Simulation summary

| Crystal | Space group | Theory | net spin moment [μ_B/atom] |
|---|---|---|---|
| FePd7Cu4 | P-3m1 | r2SCAN | 0.00 |
| tetragonal AlMn<sub>4</sub>Ti<sub>3</sub> | P4/mmm | r2SCAN | 0.00 |
| YVF6 | Fm-3m | r2SCAN+U | 0.25 |
| melilite-type CuBa<sub>2</sub>Ge<sub>2</sub>O<sub>7</sub> | - | r2SCAN | 0.00 |
| monoclinic Eu<sub>2</sub>CsI<sub>5</sub> | P2<sub>1</sub>/c | r2SCAN+rVV10 | 1.75 |
| monoclinic Zn<sub>2</sub>AuBa<sub>8</sub> | C2/m | r2SCAN | 0.05 |
| monoclinic Ru<sub>5</sub>Mn | Cm | r2SCAN | 0.00 |
| monoclinic Ag<sub>2</sub>FeY<sub>8</sub> | C2/m | r2SCAN | 0.00 |
| monoclinic Ti<sub>8</sub>S<sub>3</sub> | C2/m | r2SCAN | 0.01 |
| Sr2FeNbO6 | P4/mmm | r2SCAN+U | 0.00 |
| tetragonal W<sub>2</sub>NpNaO<sub>8</sub> | I-4 | r2SCAN | 0.00 |
| tetragonal NpCl<sub>4</sub> | I4<sub>1</sub>/amd | r2SCAN+rVV10 | 0.60 |
| triclinic RuY<sub>6</sub>Br<sub>10</sub> | P-1 | r2SCAN+rVV10 | 0.00 |
| cubic ordered V<sub>3</sub>Ga<sub>0.5</sub>Al<sub>0.5</sub> | Pm-3 | r2SCAN | 0.00 |
| orthorhombic Co<sub>2</sub>SrRaO<sub>6</sub> | Amm2 | r2SCAN+U | 0.00 |
| monoclinic AcCe<sub>2</sub>Na<sub>3</sub>S<sub>6</sub> | C2/m | r2SCAN+rVV10 | 0.00 |
| monoclinic KMoO<sub>8</sub>P<sub>2</sub> | P2<sub>1</sub>/c | r2SCAN+U | 0.00 |
| monoclinic RuPbCl<sub>6</sub> | C2/m | r2SCAN+rVV10 | 0.00 |
| monoclinic PuTl<sub>3</sub>F<sub>7</sub> | Cm | r2SCAN | 0.36 |
| monoclinic Ca<sub>3</sub>P | P2<sub>1</sub>/m | r2SCAN+rVV10 | 0.00 |
| tetragonal Al<sub>7</sub>Co<sub>6</sub>Y<sub>7</sub> | P4/mbm | r2SCAN | 0.07 |
| monoclinic Ba<sub>4</sub>KCl<sub>10</sub> | C2/m | r2SCAN+rVV10 | 0.07 |
| monoclinic Pt<sub>8</sub>PdCo<sub>2</sub> | C2/m | r2SCAN | 0.60 |
| tetragonal Cu<sub>5</sub>Pd<sub>4</sub>Fe | P4/mmm | r2SCAN | 0.35 |